Computed values

DFT-HSE06 run on wurtzite AlN [P63mc], Ti on Al's site next to Zr on Al's site, charge -1, spin 1/2, about Cs symmetry, nucleus: Al with 4 N at 1.80 to 1.91 Å, 3.19 Å from the atom with the most spin, mean of 2 alike (remark: the ground state is unsure) finished: ²⁷Al CQ = -4.80 MHz, electric field gradient asymmetry parameter = 0.76, spin density integrated over the atom's Voronoi cell = 0.008 electrons, s-orbital spin population in the atom's PAW sphere = 0.002 electrons, PAW-sphere p spin population of the atom = 0.003 electrons, integrated d spin density inside the atomic PAW sphere = 0.001 electrons
DFT-HSE06 run on theta-Al2O3, F_{O}–H_{i} pair, charge -1, spin 1/2, on the O site with 3 Al at a mean 1.83 Å, about C1 symmetry, nucleus: Al with 4 O at 1.78 to 1.83 Å, 2.61 Å from the atom with the most spin (remark: this charge is never the stable one) finished: ²⁷Al CQ = 3.88 MHz, electric field gradient asymmetry parameter = 0.89, spin density integrated over the atom's Voronoi cell = 0.181 electrons, s-orbital spin population in the atom's PAW sphere = 0.020 electrons, PAW-sphere p spin population of the atom = 0.030 electrons, integrated d spin density inside the atomic PAW sphere = 0.016 electrons